Computed values

## oxygen interstitial at the asymmetric Σ33 grain boundary (-2 -13 5)/(-3 -3 2) in body-centered cubic molybdenum, 33.6° misorientation, site ranked 3 of 90 from the most stable by a learned potential, 0.72 solute atoms per nm²
DFT-PBEsol results
remark: not checked against measurements
solute energy relative to that at its most favourable site in bulk Mo (negative values indicate a segregation tendency): -2.21 eV